Computed values

At the r2SCAN level, an O atom (neighbours Zn at 1.87 Å (which has 5 O), Zn at 1.94 Å (4 O), In at 2.19 Å (5 O), In at 2.32 Å (4 O); 4.29 Å from the defect) at an O vacancy holding one H (charge 0; as H on metal; the missing O was bonded to 2 In and 1 Zn; nearest metals Zn at 2.0 Å, In at 2.1 Å, In at 2.6 Å, Zn at 2.8 Å and Zn at 3.0 Å) in a-InZnO (In:Zn = 1:5) (remark: not checked against measurements; a learned potential made the glass; it may ionize in a larger cell; this form is never the stable one in HSE06) shows a ¹⁷O isotropic hfcc of -46.2 MHz, a smallest-magnitude principal value of the ¹⁷O hyperfine tensor of -37.1 MHz, a ¹⁷O hyperfine principal value (intermediate in magnitude) of -37.3 MHz and a largest-magnitude principal value of the ¹⁷O hyperfine tensor of -64.0 MHz.